According to LDA, Si4C3Ge [Pmm2, orthorhombic] (+2% (001) biaxial strain) has a density of states within about 0.2 eV of the Fermi level of 0.097 states/eV per atom and a mean in-plane stress, positive in tension of 6.006 GPa. According to MACE-MPA-0 (machine-learned potential), In4AlAs5 [I-4, tetragonal] has a lowest optical phonon at the zone centre (negative if imaginary) of 62.59 cm⁻¹. According to HSE06+BSE, YScO3 [R32] has a binding energy of the lowest direct exciton of 0.855 eV, an energy of the lowest bright exciton of 5.406 eV and a refractive index at 589 nm with excitons of 2.104. According to PBEsol+SOC, PtCoO2 [R-3m, rhombohedral] has a density of states within about 0.2 eV of the Fermi level of 0.196 states/eV per atom.